Within ωB97M-V//r2SCAN+rVV10, the reaction Zr* + 4 F* + 2 Zn(C2H5)2(g) → Zr vacancy + ZrF2(C2H5)2(g) + 2 ZnF(C2H5)(g) at a top Zr atom (originally bonded to 6 F) on β-ZrF4 (-111) surface (periodic surface cell, 1.80 nm² in area) (remark: r2SCAN+rVV10 missed its lab check on which materials etch) is found to have an overall reaction energy per atom removed of 5.15 eV. Within r2SCAN+rVV10, a surface Ti atom (bonded to 8 Si, and to O of the adsorbate; 0.2 Å above the adsorbate-free surface's top heavy atom) beside intact adsorbed OH on bare C54-TiSi2(001) (coverage 0.64 per nm²) (remark: the thin slab distorts; the surface is metastable, as it has a lower form) is found to have a shortest bond length Ti-Si of 2.65 Å, a longest bond length Ti-Si of 2.98 Å and a bond length Ti-O (to the adsorbate) of 1.82 Å. Si3Ge (P-4m2) with As on 1.56% of the Ge sites (1.9×10²⁰ cm⁻³) (ordered alloy, periodic array of neutral dopants, at the undoped r2SCAN lattice, no spin-orbit coupling) was studied in r2SCAN (remark: not checked against measurements), where its shift of the valence band edge on doping (aligned at the host's cores) equals -0.011 eV, its spectral weight kept by the valence band edge equals 99 %, its share of the valence band edge on As equals 0.3 %, its shift of the conduction band edge on doping (aligned at the host's cores) equals -0.042 eV, its spectral weight kept by the conduction band edge equals 97 % and its share of the conduction band edge on As equals 2.1 %. Within rev-vdW-DF2 with HSE06 band edges, a cerium-on-indium substitution in GaInZnO4 (R3m) (Δμ_i = 0 for all elements, relative to the elemental phases) (remark: not checked against measurements) is found to have a formation energy with Fermi level in mid gap of -5.14 eV and a most stable charge with Fermi level in mid gap of 1 e. a Si_3≡Si• centre near the interface of SiO2 on Si0.75Ge0.25(001) strained to Si (0.8 Å into the Si0.75Ge0.25 from interface 2, total charge 0, reaction: Si• + NH3 → Si-NH2 + H) was studied in HSE06 (remark: one path at one site in one model; the bonds that change differ from those named; the released atom ends up bonded, not free; not checked against measurements), where its forward barrier equals 1.80 eV. Within HSE06-D3(BJ)//r2SCAN+rVV10, the etch step F2(g) → F (on a further Si and a further Si) + F (on its neighbour Si), with the surface's Si-Si parted (the first reaction of F2 near the Si-Si dimer bond of (*Ge)(*Si)(*SiF)SiF; Ge in place of one of the site's Si neighbours) on Si(100)-(2×1) surface with every surface dimer terminated by one F per atom (periodic surface cell, 1.18 nm² in area) (remark: not checked against measurements) is found to have an adsorption energy before reaction (negative if bound) of 0.02 eV and a reaction energy (from the separated reactants to the product) of -6.45 eV. Within HSE06, ruthenium at an interstitial site in rhombohedral MoS2 (remark: a lower state may be missing; a charge may not be stable; this method missed its lab check on levels) is found to have a zero phonon line (electron capture at charge +1) of 0.69 eV, a relaxation energy (electron capture at charge +1) of 0.09 eV, a mean phonon energy (electron capture at charge +1) of 24 meV, a lower bound on the Huang Rhys factor (electron capture at charge +1) of 3.7, a classical barrier to nonradiative capture (electron capture at charge +1) of 1.01 eV and an emission peak if radiative (electron capture at charge +1) of 0.60 eV. The etch step (*O)2Si(CH3)2 + HF(g) + HF(g) → (*O)SiF(CH3)2 + *OH + HF(g) (HF breaking the Si-O back bond, with a second HF as the proton's relay) on amorphous SiO2 functionalized with Si-CH3 at 4.1 groups per nm² (at the Si atom initially bonded to two O (1.64, 1.65 Å) and two C (1.84, 1.85 Å), 1.65 Å bond cleaved, 1.45 nm² surface cell) was studied in rev-vdW-DF2//r2SCAN+rVV10 (remark: not checked against measurements; one patch of a glass that a learned potential made; one site of one small amorphous model), where its co-adsorption energy of both molecules before reaction (negative if bound) equals -0.88 eV and its reaction energy (from the separated reactants to the separated products, at the best site found) equals -1.27 eV. Within ωB97M-V//ωB97X-D3(BJ), gaseous CoO2 (name: cobalt dioxide) (remark: the doublet is spin-contaminated, so the true gap may differ much; a ground state's spin is unsure; spin-contaminated) is found to have an electronic energy of the doublet relative to the quartet of 0.38 eV. Within r2SCAN+rVV10, the etch step (*N)2(*NH)SiF + H2O(g) → (*N)2SiF(OH)···*NH2 (H2O adding across the Si-N back bond (to *NH)) on β-Si3N4(0001) with surface group densities of 6.0 nm⁻² for OH and 6.0 nm⁻² for NH (simulation box with 1.50 nm² in-plane area) (remark: the surface is metastable, as it has a lower form) is found to have a length of the new Si-O bond in the product of 1.73 Å and a length of the new N-H bond in the product of 1.02 Å. Within r2SCAN+rVV10, tBuOH adsorbed on bare Ir(111) (not dissociated, surface concentration 0.98E14 cm-2) (remark: this method missed its lab check) is found to have an adsorption energy (negative if bound) of -1.00 eV. The reaction Zr(NMe2)4 → C8H23N4Zr* + H* (by C-H scission; Zr(NMe2)4 = tetrakis(dimethylamido)zirconium) at a full inhibitor layer of (dimethylamino)trimethylsilane (bound by SiMe3(NMe2) → SiC5H14N* + ½ H2; 2.0 per nm²) on bare W(110) (1.48 nm² cell, gas at 10 Pa) was studied in transition-state theory on r2SCAN+rVV10 (remark: not checked against measurements; an unconfirmed saddle; the inhibitors move aside, over an unknown barrier; with estimated vibrations), where its Arrhenius activation energy of the reaction from the adsorbed state (250 °C) equals 0.63 eV, its log10 of the prefactor of the reaction from the adsorbed state in s⁻¹ (250 °C) equals 8.0, its log10 of the rate constant of the reaction from the adsorbed state in s⁻¹ (250 °C) equals 1.9 and its log10 of the reaction probability per collision (250 °C) equals -11.7. the aqueous cleavage of the Si-H bond of Si(OH)-H on an edge of a ten-atom cage cut from silicon and capped with H, as on a (100) face (a cluster model of silicon) by F⁻ (3 further explicit waters, etchant at 1 mol/L, associative path) was studied in ωB97M-V/SMD//B3LYP-D4 (remark: this method missed its lab check; no saddle was found, so a constrained structure stands in for it), where its Gibbs energy of the first transition state relative to the separated reactants (Si-F forms, 25 °C) equals 46.8 kJ/mol. the gas-phase reaction TaF(OH)4 → TaF(OH)3 + OH was studied in r2SCAN-D4//PBE0-D3(BJ) (remark: not checked against measurements), where its bond dissociation enthalpy at 298 K equals 478.0 kJ/mol. Within rev-vdW-DF2//r2SCAN+rVV10, the reaction C (adatom) + Si (top layer) → C (top layer) + Si (adatom) (an adatom's exchange into the top layer) on clean Si(001)-2×1 (2.36 nm² cell) (remark: not checked against measurements) is found to have an activation barrier of 0.88 eV and a reverse barrier of 1.40 eV. substitutional Cl on the O site in amorphous In-Ga-O (In:Ga = 1:1) (mean value over the sites) was studied in HISS (remark: a learned potential made the glass; not checked against measurements; the sites that gave a value needn't be typical), where its reaction energy of filling the O vacancy (negative if favourable) (from ½Cl2, charge 0 when empty and +1 when filled, Fermi level at the conduction band minimum) equals -1.84 eV.